First-principles data

Within hybrid DFT (HSE06), the indium vacancy (V_In) close to the interface of arsenic-terminated In0.5Ga0.5As(001) with Al2O3 (8.4 Å deep in In0.5Ga0.5As at the lower interface 2, As-terminated In0.5Ga0.5As(001)/Al2O3, 4 As neighbours) (remark: one site in one model; a metastable level; a broken-symmetry spin state; this method missed its lab check) is found to have a (-1/-2) charge transition level above the VBM of In0.5Ga0.5As of 0.34 eV, a (-1/-2) charge transition level below the CBM of In0.5Ga0.5As of 0.18 eV, a (-1/-2) charge transition level above the VBM of amorphous Al2O3 of 3.93 eV and a (-1/-2) charge transition level below the CBM of amorphous Al2O3 of 1.51 eV.